[r²SCAN] Gd4C2Br3 in Pnma: shortest Gd–C bond length = 2.44 Å, shortest Gd–Br bond length = 2.81 Å
[r²SCAN] GaRh2Se4 in Fd-3m: shortest Rh–Se bond length = 2.51 Å, shortest Ga–Se bond length = 2.56 Å
[r²SCAN] Al5Ni2Ce in Immm: shortest Ni–Al bond length = 2.27 Å, shortest Ce–Ni bond length = 3.19 Å
[r²SCAN] Na2BaRuF8 in P2/m: shortest Ru–F bond length = 1.89 Å, shortest Na–F bond length = 2.28 Å, shortest Ba–F bond length = 2.55 Å